DFT results

Compound & Symmetry & System & Functional & Remark & Result \\
\hline
Ni2GaO4 & I41/amd & Al substituting for Ga, 1 in 4 & r2SCAN & - & density of electronic states g(E) within roughly 0.4 eV on either side of the Fermi level 0.408 states/eV per atom; spin polarization around the Fermi energy 94.38 %; net spin magnetisation per cell 12 μ_B; largest single-site spin moment (m_max) 1.368 μ_B \\
La₂ZnIn (1 1 0) & P4/mmm & 13.3 Å film & HSE12 & - & WF 3.19 eV \\
La₄CuZn (1 1 0) & P4/mmm & 7.9 Å film & r²SCAN+SOC & doubtful: it includes the strain energy of another functional's geometry & surface formation energy 0.75 J/m^2 \\
LaAg2Zn & - & (11-20) film, about 11 Å thick (on the ordered crystal's own axes), with Cu for the outermost Ag & HSE06 & - & calculated band gap Eg 0.00 eV \\